{"formula": "RhTaO4", "sg": "I41md", "xc": "DD-RSH-CAM+SOC", "calculated electronic band gap [eV]": 3.62}
{"formula": "Y2TeSe3", "sg": "P-4m2", "xc": "HSE06", "calculated electronic band gap [eV]": 0.00}
{"formula": "germanium", "xc": "LDA", "Poisson's ratio (Voigt–Reuss–Hill average)": 0.217, "empirically predicted hardness HV [GPa]": 7.616, "isotropic aggregate VP [km s⁻¹]": 5.065, "polycrystalline shear wave velocity [km s⁻¹]": 3.046, "Debye temperature from elastic constants [K]": 356.9, "experiment": "Poisson's ratio 0.28, microindentation hardness 7.644 GPa, longitudinal speed of sound 5.18 km/s (293 K), transverse speed of sound 3.1 km/s (293 K), Debye temperature 370 K (diamond structure, approximate value)"}
{"formula": "Zr3Nb5Pd2", "sg": "Amm2", "xc": "r2SCAN", "bulk modulus B0 [GPa]": 143}